| compound | space group | system | functional | δ(Gd) relative to the SmPd3 source [mm/s] | nuclear quadrupole coupling constant of gadolinium [mm/s] | electric field gradient (EFG) V_zz at gadolinium nuclei [×10²¹ V/m²] | asymmetry parameter of the electric field gradient at Gd |
|---|---|---|---|---|---|---|---|
| Ba2GdInS5 | Cmc21 | 155Gd Mössbauer spectrum | r²SCAN+rVV10 | 0.49 | -2.04 | -4.63 | 0.88 |